Calculated properties

1. freestanding (100)-oriented tetragonal ZrO₂ (P42/nmc) thin film with a thickness of 8 cation layers, bare surfaces, 1 × 2 lateral supercell, indices for lattice parameters 3.6, 3.6 and 5.2 Å: one-shot HSE06 on r²SCAN+rVV10 orbitals and geometries (remark: not checked against measurements; it may have no barrier to the lower form; only metastable) specific surface energy (mean of both faces) 1.46 J m-2, energy measured from that of the bulk P21/c monoclinic structure 522.7 meV per cation
2. a free-standing (100) film of 6 cation layers cut from polar orthorhombic (Pca21) Hf0.5Zr0.5O2, polar axis c, Hf and Zr in alternate planes, with 3 H2O taken up on each face per 26 Å² cell: HSE06 on r²SCAN+rVV10 geometries (remark: the same calculation in r2SCAN+rVV10 missed its lab check) specific surface energy (mean of both faces, relative to the crystal and free H2O at 0 K) -0.32 J m-2, integral adsorption energy per H₂O, starting from the uncovered film (negative for exothermic uptake) -0.936 eV
3. substrate-free film comprising 5 (111) cation planes of the cubic HfO₂ crystal (P-43m), in-plane lattice relaxed, with areas as cut, bare, held to its symmetry: r²SCAN on r²SCAN+rVV10 geometries (remark: not checked against measurements; keeps its phase only while its symmetry is held) specific surface energy (mean of both faces) 1.08 J m-2, energy measured from that of the bulk P21/c monoclinic structure 477.2 meV per cation, magnitude of the vacuum-level step across the film 0.59 eV
4. free-standing wurtzite (P6_3mc) AlN(10-10) slab with 6 cation layers, equilibrium in-plane lattice, per-area values based on the as-cut area, adsorbate-free: PBEsol on r²SCAN+rVV10 geometries (remark: not checked against measurements) specific surface energy (mean of both faces) 2.33 J m-2, energy relative to bulk wurtzite (P63mc) 373.2 meV per cation, magnitude of the vacuum-level step across the film 0.00 eV